PET-OMAD-S (machine-learned potential) gives ZnS (zinc sulfide) in P6₃mc, No. 186 (relaxed from P63mc polymorph 1) an E_f of -0.83 eV/atom. As measured, ZnS (phase not stated) has a formation enthalpy of -201 kJ/mol (298 K).
WC predicts that AlGaInO₆Sc in R3, No. 146 has an E_f of -2.56 eV/atom.
PBE predicts that ReS₂Te₂V in P6̄m2, No. 187 (remark: doubtful: it includes the strain energy of another functional's geometry) has an E_f of -0.27 eV/atom.
rev-vdW-DF2 predicts that WRe3Se2Te6 in P3m1 has an E_f of 0.09 eV/atom.
LDA gives HfO₈Zr₃ in C222, No. 21 (remark: doubtful: it includes the strain energy of another functional's geometry) an E_f of -3.83 eV/atom.
SevenNet-l3i5 (machine-learned potential) gives AlO₇ScSi₂ in C2, No. 5 an E_f of -2.99 eV/atom.
PBE predicts that AlBa₂O₆Sb in P4/mmm, No. 123 has an E_f of -2.37 eV/atom.
PBE predicts that CdHgTe2 in P-4m2 has an E_f of -0.31 eV/atom.
r2SCAN predicts that AlAs₃GaIn in P3m1, No. 156 (remark: doubtful: it includes the strain energy of another functional's geometry) has an E_f of -0.46 eV/atom.
r2SCAN gives KLaGeO4 in P4/nmm an E_f of -2.57 eV/atom.
PBE predicts that Co₃GePdSi₃ in Pm, No. 6 (remark: doubtful: it includes the strain energy of another functional's geometry) has an E_f of -0.43 eV/atom.
r²SCAN+rVV10 gives ScPb2TaO6 in Amm2 an E_f of -2.64 eV/atom.
RPBE predicts that O₈Ti₃W in Cmmm, No. 65 has an E_f of -2.62 eV/atom.
PBE+U predicts that CoF₇LuNa₂ in Imma, No. 74 has an E_f of -3.37 eV/atom.
LDA gives Ge₇Se₆Te in C2/m, No. 12 an E_f of -0.18 eV/atom.
r2SCAN predicts that Al₂LiNaSe₄ in C222₁, No. 20 (remark: doubtful: it includes the strain energy of another functional's geometry) has an E_f of -1.21 eV/atom.
PBE gives InN₄Sc₃ in P4/mmm, No. 123 an E_f of -1.33 eV/atom.
PBE predicts that Fe5Co6Pt2Cu in P4mm (remark: doubtful: it includes the strain energy of another functional's geometry) has an E_f of -0.04 eV/atom.
r2SCAN predicts that BaO₆SnSrTi in Pmmm, No. 47 (remark: doubtful: it includes the strain energy of another functional's geometry) has an E_f of -2.96 eV/atom.
revTPSS gives HfO₈Ti₂Zr in P422, No. 89 (remark: doubtful: it includes the strain energy of another functional's geometry) an E_f of -3.22 eV/atom.
PBEsol predicts that AlO₆Sc₃ in R3, No. 146 has an E_f of -3.44 eV/atom.
PET-OMAD-S (machine-learned potential) predicts that MoN₂V in P6̄m2, No. 187 has an E_f of -0.96 eV/atom.
MACE-MPA-0 (machine-learned potential) predicts that NdAuSn in P63mc has an E_f of -0.85 eV/atom.
r2SCAN gives O₄SiSn in F4̄3m, No. 216 (remark: doubtful: it includes the strain energy of another functional's geometry) an E_f of -2.11 eV/atom.
MACE-MPA-0 (machine-learned potential) predicts that GaH₄Th₂ in I4/mcm, No. 140 has an E_f of -0.58 eV/atom.
r2SCAN predicts that CSi11 in R3 has an E_f of 0.10 eV/atom.
PW91 predicts that BaGa₂O₆Zr in P4/mmm, No. 123 (remark: doubtful: it includes the strain energy of another functional's geometry) has an E_f of -2.26 eV/atom.
PBEsol predicts that AlAs₇In₆ in I4̄m2, No. 119 has an E_f of -0.22 eV/atom.
PBEsol gives AsGaInSb in C2/m, No. 12 an E_f of 0.01 eV/atom.
r2SCAN gives W3NbO8 in P2/m an E_f of -2.18 eV/atom.
PBE gives Li2AsBiO6 in R3 (remark: doubtful: it includes the strain energy of another functional's geometry) an E_f of -1.37 eV/atom.
r2SCAN gives Be₃Se₄Zn in P4̄3m, No. 215 an E_f of -0.89 eV/atom.